Simulation summary

When an arsenic interstitial defect in 4H-SiC (P6_3mc, No. 186) (4H host, 1×10²⁰ defects per cm³ in charge state +5, scattering by free electrons and holes omitted) is calculated with PBEsol (partly with r2SCAN force constants) + T-matrix and Boltzmann transport (remark: the same calculation in r2SCAN missed its lab check on dopants that give free carriers; the defect's scattering is probably a little low; from a small supercell, whose images affect the defect strongly), the κ_lat perpendicular to c at 300 K is 161 W/(m·K) and the κL ∥ c at 300 K is 148 W/(m·K).

When CH3NC(CH3)NCH2 adsorbate on Al/Cu-terminated η2-CuAl(001) slab (axes b < c < a) is calculated with RPBE//rev-vdW-DF2 (remark: the same calculation in rev-vdW-DF2 missed its lab check), the energy of adsorption (negative = exothermic) is -2.44 eV and the energy of formation from CH4(g), NH3(g) and H2(g) is 4.34 eV.

When the removal of one surface atom as Ti(g) on reconstructed clean C54-TiSi2(001) after adsorption of 11.5 O per nm² (periodic surface cell, 1.57 nm² in area) is calculated with RPBE//r2SCAN+rVV10 (remark: not checked against measurements; a rebuilt layer, which a real surface needn't reach; an upper bound; r2SCAN+rVV10's magnetism here may be an artefact), the minimum removal energy over the sites sampled, any ligands coming from the surface is 6.19 eV.

We ran HSE06 on r2SCAN geometries on an O atom (bonded to 1 In, 2 Ga and 1 Zn; 2.64 Å from the defect) at interstitial H (charge -1; as H on metal; nearest metals In at 1.8 Å, Ga at 1.9 Å, Ga at 2.3 Å, In at 2.6 Å and Ga at 3.7 Å) in amorphous 3:2:1 indium-gallium-zinc oxide (remark: such values missed their lab check; a learned potential made the glass; usually not the lowest form at this charge; includes a lasting rearrangement of the glass; the sign means little, as η is near 1) and found that its ¹⁷O NMR quadrupolar coupling parameter C_Q is -3.27 MHz.

We ran HSE on B on Si's site next to P on Si's site in HfSiO4 (I41/amd) (charge -1, spin 1/2, about C1 symmetry, nucleus: O with 1 P at 1.60 Å and 2 Hf at 2.21 to 2.27 Å, 1.6 Å from the atom with the most spin) (remark: this charge is never the stable one) and found that its isotropic ¹⁷O hyperfine constant A_iso is -20.6 MHz, its anisotropic part b of the ¹⁷O hyperfine interaction (A∥ = a_iso + 2b) is -4.59 MHz, its ¹⁷O NQCC is -5.95 MHz, its η is 0.43, its atomic spin population (Voronoi partitioning) is 0.028 electrons and its atomic s spin population ρs (PAW sphere) is 0.002 electrons.

When HCOOH(ads) → HCOO(ads) + H(ads) on acetylacetonate-covered Ir(211) (1.6 ligands/nm²) (1.82 nm² cell, acac: acetylacetonate) is calculated with RPBE//rev-vdW-DF2 (remark: not checked against measurements; the layer rearranges into a lower form than its reference; the layer has a lower arrangement that the search missed; the search may have missed a lower arrangement of the layer), the ΔE_rxn (species adsorbed separately) is -1.21 eV.

We ran r2SCAN+rVV10 on a surface Zr atom (bonded to 6 O, and to C of the adsorbate; 0.8 Å below the adsorbate-free surface's top heavy atom) beside intact adsorbed AlEt3 on bare monoclinic ZrO2(-111) (coverage 0.75 per nm²) and found that its d_min(Zr–O) is 2.06 angstrom, its max. Zr-O bond distance is 2.27 angstrom and its length of the Zr-C bond to the adsorbed species is 2.68 angstrom.

When the aqueous cleavage of the Al-As bond of Al(OH)2(H2O)-AsH2 (a cluster model of AlAs) by HBr (3 further explicit waters, etchant at 1 mol/L, its parts already together, an alternative to the lowest path found, a path on which the metal first binds the new group) is calculated with ωB97M-V/SMD//B3LYP-D4 (remark: this method missed its lab check; the metal has fewer neighbors than in many solids, so may react far more easily than its film; the metal may hold too few waters; ωB97M-V's barriers on metals are below measured ones), the largest free energy barrier at 25 °C measured from the reactants or any preceding minimum is 52.3 kJ mol⁻¹.

When a C atom (bonded to 3 H and B, and to Hf of the surface) of intact adsorbed BMe3 on surface-hydroxylated m-HfO2(-111) (2.3 OH_t and 2.3 OH_br per nm²) (at a coverage of 0.76/nm²) is calculated with HSE06 ΔSCF on r2SCAN+rVV10 geometries (remark: its lab check passed, but had no case like this), the C 1s core-level binding energy (CLBE, from the surface's pre-adsorption vacuum level, aligned to one measured peak) is 288.17 eV.

When CH3CH(CH3)OH on CH2CHCH2-precovered Ru(0001) (2.9 CH2CHCH2/nm²) (slab area 1.02 × 10⁻¹⁴ cm² per cell) is calculated with optB88-vdW//rev-vdW-DF2 (remark: the same calculation in rev-vdW-DF2 missed its lab check on clean surfaces; it binds differently on the clean surface), the adsorption energy difference from the bare surface (positive if weaker) is 0.18 eV.

When NaCl-type AlN with 12.5% Ga and 12.5% Lu substitution on the cation sublattice (zero external stress, random alloy modelled by one Al36Ga6Lu6N48 SQS) is calculated with r2SCAN+rVV10, the Bader charge of Al (average) is 2.53 e, the Bader charge of Lu (average) is 1.95 e, the Bader charge of Ga (average) is 1.73 e and the Bader charge of N (average) is -2.36 e.

We ran HSE on Fe on Ga's site next to S on O's site in beta-Ga2O3 (C2/m) (charge +2, spin 5/2, on the O site with 3 Ga at a mean 1.91 Å and the Ga site with 6 O at a mean 2.00 Å, about C1 symmetry, nucleus: O with 2 Ga at 1.85 to 1.87 Å and 1 Fe at 1.94 Å, 1.94 Å from the atom with the most spin) and found that its ¹⁷O A-tensor eigenvalue of smallest magnitude is -11.5 MHz, its principal component of A(¹⁷O) with the second-largest magnitude is -15.4 MHz, its oxygen-17 hyperfine interaction tensor eigenvalue farthest from zero is -17.7 MHz and its core-polarization contribution to the ¹⁷O isotropic hyperfine coupling constant is 3.05 MHz.

When a surface W atom (bonded to 2 O and 10 W, and to Cl of the adsorbate; 1.1 Å below the adsorbate-free surface's top heavy atom; one of 2 alike) beside the adsorbed product of the step TiCl4 → TiCl3* + Cl* on 0.5 ML O(3-fold hollow)/W(110)-(2×1) (at a coverage of 0.88/nm²) is calculated with r2SCAN ΔSCF on r2SCAN+rVV10 geometries (remark: its lab check passed, but had no case like this; the product may have lower forms), the binding energy of the W 4f7/2 photoemission line (zero at the Fermi level, calibrated using one measured line) is 31.86 eV, the W 4f7/2 core-level shift with respect to the substrate line is 0.47 eV, the initial-state term of ΔEB(W 4f7/2) relative to the substrate line is 0.56 eV and the final-state (screening) contribution to the W 4f7/2 binding energy shift from the substrate line is -0.09 eV.

We ran HSE06 on r2SCAN+rVV10 geometries on tetragonal HfO2 in P42/nmc with Mg at 3.12% of the cation sites, compensating O vacancies at 1.56% and non-compensating O vacancies at 1.56% of the O sites (zero external stress, random alloy modelled by one Hf31MgO62 SQS) (remark: the same calculation in r2SCAN+rVV10 missed its lab check; the tetragonal cell is distorted, and is tetragonal only on average) and found that its ΔE relative to the polar Pca2_1 phase is 53.1 meV per formula unit.

When an O atom (of a hydroxyl; neighbours Zn at 2.04 Å (which has 5 O), In at 2.22 Å (6 O); H at 0.972 Å; 0.97 Å from the defect) at interstitial H (charge +1; as a hydroxyl; nearest metals Zn at 2.5 Å, Ga at 2.6 Å, In at 2.6 Å, Zn at 2.9 Å and In at 3.1 Å) in amorphous InGaZnO4 (cooled at 270 K/ps) is calculated with r2SCAN with half a core hole (remark: such values missed their lab check; a learned potential made the glass), the ΔE_onset (O K-edge XAS, relative to the same atom without the defect) is 1.47 eV and the shift in the center of gravity of the O K-edge absorption relative to the same atom without the defect is 1.29 eV.

We ran LDA on r2SCAN+rVV10 geometries on a free-standing HfO2 slab (parent phase: polar orthorhombic Pca21, orientation: (001), cation layers: 6) (polarization along c, 1×2 surface cell, positive and negative polar surfaces bearing 2 OH⁻ and 2 H⁺ respectively, Sm-doped (2 on Hf sites, with 1 O vacancy, per 52 Å² cell), dopants in the surface cation layer on the negative side) (remark: not checked against measurements) and found that its solution energy of Sm taking up bixbyite Sm2O3 and giving off monoclinic HfO2 is -0.655 eV per Sm.

We ran r²SCAN on the gallium–hydrogen complex (Ga(Ti)–H(i)) in rutile TiO2 (charge 0, atom: O with 1 H at 0.98 Å, 1 Ga at 2.03 Å and 2 Ti at 2.13 to 2.14 Å, 1.0 Å from the defect) and found that its ground-state Bader charge of O is -1.30 e and its O Bader charge variation ΔQ with respect to the perfect lattice is -0.13 e.

We ran rev-vdW-DF2 on r2SCAN+rVV10 geometries on one NH3 molecule in glassy Si4O5N2 (at one cell's bottleneck, in a ring of 7 Si, 3 N and 4 O atoms, centred 1.95 Å from the nearest atom of the undisturbed glass, closest contact H to O 2.32 Å) (remark: not checked against measurements; a learned potential made the glass) and found that its gas permeation barrier, taken as the maximum insertion energy along the easiest path through the glass with respect to the free gas is 0.66 eV and its energy barrier for diffusion along the easiest path through the glass (highest point minus lowest-energy site) is 2.49 eV.

When a platinum dopant on a hafnium site in ZrHfO4 (P2_1, No. 4) (ordered alloy) is calculated with HSE (remark: spin-orbit coupling matters here, and is left out; less sure for a partly filled d or f shell; the host's gap may be too narrow), the donor level (0/+) above Ev is 1.07 eV, the donor level (0/+) below Ec is 4.67 eV, the transition level (4-/2-) above Ev is 4.11 eV and the transition level (4-/2-) below Ec is 1.63 eV.

We ran HSE on a Si vacancy near the interface of SiO2 on the polar faces of 4H-SiC (model 3) (5.8 Å into the 4H-SiC from interface 1, the Si face, (0001), of 4H-SiC against SiO2, at a site bonded to 4 C, Fermi level at the VBM of 4H-SiC, against Si) (remark: one site in one model; not checked against measurements) and found that its formation energy, charge state -1 is 9.49 eV, its formation energy, charge state -2 is 11.99 eV, its formation energy, charge state -3 is 14.89 eV and its formation energy, charge state -4 is 18.37 eV.

When gaseous MnCp(CO)(OH2) (name: aqua(carbonyl)(cyclopentadienyl)manganese) is calculated with ωB97M-V without VV10//ωB97X-D3(BJ) (remark: a ground state's spin is unsure), the total dipole moment is 4.32 D.

We ran r²SCAN on the recoil ejection of H from the surface of HF-modified H:Si(100)-(2×1) (3.4 added HF/nm², originally one H per dimer atom) (H bonded to 1 surface Si atom and 1.92 Å lower than the highest atom, initial velocity along the outward normal, 1.18 nm² supercell, T = 0 K) (remark: Bader's method divides the host's own bonds unreliably) and found that its mean Bader charge on the bonded Si neighbors before the kick is 0.58 e.

We ran r2SCAN with a full core hole on an O atom (neighbours Zn at 1.93 Å (which has 4 O), Zn at 1.96 Å (5 O), Zn at 1.99 Å (4 O), Zn at 2.06 Å (4 O)) in amorphous In-Ga-Zn oxide (In:Ga:Zn = 2:1:3) (defect-free, quenched sample 5, 1 eV broadening, energy scale calibrated to ZnO's measured peak) (remark: such values missed their lab check; a learned potential made the glass) and found that its O K-edge onset energy (σ = 0.25 Mb) is 532.41 eV, its center of gravity of the O K-edge absorption from 528 to 548 eV is 538.37 eV, its energy of the 1st of 3 peaks in the oxygen K-edge X-ray absorption spectrum is 534.8 eV, its O K-edge XAS peak position (peak 2 of 3) is 536.7 eV and its E_peak (O K-edge absorption, peak 3 of 3) is 543.9 eV.

When a Si atom (in SiH3; bonded to 3 H, and to 3 O of the surface) of the adsorbed product of the step O-H* + SiH3(NiPr2) → O-SiH3* + HNiPr2 on chlorinated α-Al2O3(0001), with 5.1 terminal Cl and 5.1 bridging OH per nm² (at a coverage of 0.73/nm²) is calculated with PBEsol ΔSCF on r2SCAN+rVV10 geometries (remark: its lab check passed, but had no case like this; the product may have lower forms), the Si 2p3/2 core-level binding energy (CLBE, from the surface's pre-adsorption vacuum level, aligned to one measured peak) is 108.10 eV.